Calculated properties

Cl-for-Co substitution at the Σ5 (310)[001] STGB of fluorite CoSi2, replacing the least crowded cobalt atom, one solute atom for every 0.89 nm² by r²SCAN (remark: not checked against measurements; the solute relaxes over 1 Å off that site) -> impurity segregation energy with respect to a substitutional lattice site in bulk CoSi2 (negative if bound) -0.27 eV